DFT results

* HfZrGe2O8 in Pm, Ga substituting for Ge (site 2 of 2), 1 in 8: r2SCAN lattice constant a 4.617 angstrom, length of lattice vector b 3.089 angstrom, c 9.311 angstrom, average nearest-neighbor distance at the 6-coordinate dopant site 2.007 angstrom, ΔV_atom/V_atom 0.662 %
* Ga2Ru3V3(11-20) surface in R3m, no. 160, d_slab = 8.4 Å: PBEsol work function φ 4.71 eV
* ZrYHCl in R3m, no. 160, substitutional Sc on the Y site, 1 out of 7: PBEsol DOS within ~0.4 eV of E_F 0.874 states/eV per atom
* V5Se8 in C2/m, no. 12: r2SCAN DOS within ~0.4 eV of E_F 0.347 states/eV per atom, spin polarisation in the vicinity of the Fermi level 93.84 %, maximum local spin moment 1.996 Bohr magnetons